According to r²SCAN+rVV10, α-PbO2-type TiO2 with 1 Mg for Ti and 2 Sb for Ti in 8 formula units (lowest arrangement found, stress-free, space group C2) (remark: not checked against measurements; the α-PbO2-type cell's phonons weren't tested) has an average bond length dav of Sb of 1.984 angstrom, an effective coordination number of Sb of 6, an average bond length dav of Ti of 1.939 angstrom, an effective coordination number of Ti of 5.4, an average bond length dav of Mg of 2.066 angstrom and an effective coordination number of Mg of 5.8.